Calculated properties

We ran r²SCAN on Al2PAs (space group Cm) and found that its hole eff. mass (directional harmonic avg.) is 0.318 m_e.